Crystal	Space group	System	Method	Electron work function [eV]	expt.
Cs2In7Sb	P-4m2	(112) surface	DFT-r2SCAN	3.09	-
(110)-oriented Ti5Os surface	C2/m	-	DFT-r2SCAN	3.40	-
(20-1)-oriented Zr8C2N3 surface	C2/m	-	DFT-r2SCAN	3.37	-
(110)-oriented YIr2B2C surface	I4/mmm	-	DFT-r2SCAN	4.06	-
(113)-oriented Pa2Pt surface	Fmmm	-	DFT-r2SCAN	3.57	-
(20-21)-oriented SrPd5 surface	P6/mmm	-	r²SCAN+rVV10	4.04	-
(11-22)-oriented Zr5GaSb3 surface	P6_3/mcm	-	DFT-r2SCAN	3.91	-
(112)-oriented Cs4O surface	I4_1/amd	-	r²SCAN+rVV10	1.85	-
(0001)-oriented Ti3C2 surface	R-3m	-	DFT-r2SCAN	4.72	-
(131)-oriented CaRhAs2 surface	Cmcm	-	r²SCAN+rVV10	4.21	-
Zr5Al3	I4/mcm	(111) surface	DFT-r2SCAN	3.86	Zr5Al3 (phase not stated): work function 3 eV (1550 K, approximate)
(120)-oriented Ti8ON3 surface	P2/m	-	DFT-r2SCAN	3.07	-